Formula, Case, Theory, Remark, Result
polar orthorhombic (Pca21) HfO2 with Mg on 3.12% of the cation sites and compensating vacancies on 1.56% of the O sites, "(111) film at +2% biaxial strain, one quasi-random Hf31MgO63 cell, lowest unconstrained path found for polarization reversal in 32 formula units", LDA, not checked against measurements; the path passes a structure below both polar states, activation barrier for ferroelectric switching 25.8 meV per formula unit
the reaction Al(CH3)2F* → Al(CH3)F* + CH3* on Mo(111), -, harmonic transition-state theory on r2SCAN+rVV10//rev-vdW-DF2, the same calculation in rev-vdW-DF2 missed its lab check on barriers; the saddle has no imaginary mode on a rigid slab, decadic logarithm of the forward rate coefficient in s⁻¹ at 200 °C 7.5; decadic logarithm of the forward rate coefficient in s⁻¹ at 300 °C 8.3; decadic logarithm of the forward rate coefficient in s⁻¹ at 400 °C 8.9; log10 of the backward rate constant in site⁻¹ s⁻¹ at 300 °C and unit coverages 9.2; log10 of the fraction of gas-phase collisions with the surface that lead to reaction at 300 °C 0.0